Calculated properties

cubic La₂Rh₆B in Fm3̄m, no. 225; r²SCAN (remark: metallic, and in good metals electrons carry most of the heat); bulk over shear modulus: 2.70; longitudinal sound speed: 4.86 km/s; transverse sound speed: 2.42 km/s; mean sound speed: 2.72 km/s; Debye temperature: 320 K; minimum lattice thermal conductivity: 0.84 W/(m K)
hexagonal Hf₃MnAl₃Ge₂ in P6̄2m, no. 189; r²SCAN (remark: With all its spins parallel, the crystal lies 2.8 meV per spin above this order in r2SCAN, which is far less than in the model. So its spins don't follow the model, and none of these values can be relied on); Curie Weiss temperature: -166 K
monoclinic MgAg₆In₅ in C2/m, no. 12; r²SCAN; resistivity times mean free path along worst axis: 14.0 ×10⁻¹⁶ Ω m²
trigonal Li₂Pd(OH)₆ in P3̄, no. 147; r2SCAN+rVV10; mean Bader basin volume (Li): 3.0 Å³; mean Bader basin volume (Pd): 10.8 Å³; mean Bader basin volume (O): 13.4 Å³; mean Bader basin volume (H): 1.7 Å³
rhombohedral NiAuO₂ in R3̄m, no. 166; r2SCAN+U; permittivity at 633 nm (ε1): 1.5; permittivity at 633 nm (ε2): 2.1
orthorhombic YNbRh₂Bi₂ in Pmn2₁, no. 31; r2SCAN shifted to the HSE06 gap; refractive index at long wavelengths: 4.25; electronic permittivity: 18.1; refractive index at 589 nm: 5.87; birefringence at long wavelengths: 0.028; birefringence at 589 nm: 0.176; onset of direct absorption at 1 per μm: 1.50 eV
Rb2PbSn2Se4 in C2/m; r2SCAN+rVV10; distance to the next valence band: 0.85 eV
monoclinic C₇H₉NO in Pc, no. 7; r2SCAN+rVV10; mean Bader charge (C): 0.11 e; mean Bader charge (H): 0.19 e; mean Bader charge (O): -1.23 e; mean Bader charge (N): -1.22 e